DFT results

amorphous SiO2 with 4.1 OH per nm², band of the O-H stretch of hydrogen-bonded OH bonded to Si (the lower in wavenumber of 2 such; one mode per cell) at the reacting site after the step O-H* + SiMe3Cl → O-SiMe3* + HCl, 1.5 nm² cell; r2SCAN+rVV10 (remark: such values missed their lab check in r2SCAN+rVV10; one small patch, and a learned potential made the glass; the product may have lower forms); ω_harm: 3427 1/cm; harmonic frequency ω of the deuterated analog (D for H): 2499 1/cm
clean Si(111)-2×2 with adatoms, band of the symmetric Sn-H stretch of SnH3 bonded to Si (one mode per cell) at the reacting site after the step SnH4(g) → SnH3* + H* (at an adatom and the nearest rest atom (bare Si and bare Si)), supercell cross-section 1.5 nm²; r2SCAN+rVV10 (remark: the product may have lower forms); ω_harm: 1893 1/cm; anharmonicity-corrected wavenumber (Morse model): 1828 1/cm; harmonic frequency ω of the deuterated analog (D for H): 1341 1/cm